{"formula": "chalcopyrite ZGP", "case": "(110) surface, 9.7 Å thick film", "xc": "DFT (LDA)", "ionization energy [eV]": 5.4}